DFT results

| Compound | Symmetry | Case | experiment | Method | Remark | Result |
|---|---|---|---|---|---|---|
| GeCrTe$_3$ | - | neutral missing Cr atom (V$_{\mathrm{Cr}}$) in a sheet, 30-atom cell | - | DFT (PBEsol) | doubtful: the moment doesn't fit the electron count, so bands are partly filled on this k-mesh | net spin moment of the cell 13 μB; largest spin moment on one atom 2.771 μB |
| cinnabar-type HgTe | - | - | HgTe (F-43m): formation enthalpy -7.6 kcal/mol (298 K) | PBE+rVV10L | doubtful: it includes the strain energy of another functional's geometry | formation energy -0.1 eV per atom |
| ScInN$_2$ | P2/m | neutral missing In atom (V$_{\mathrm{In}}$) (site 1 of 2), 24-atom cell, from the pure elements | - | DFT (PBE) | doubtful: it includes the strain energy of another functional's geometry | formation energy 4.2 eV |
| Ni$_2$P | P$\bar{6}$2m | - | - | DFT (PBEsol) | - | density of states within about 0.4 eV of the Fermi level 0.526 states/eV per atom |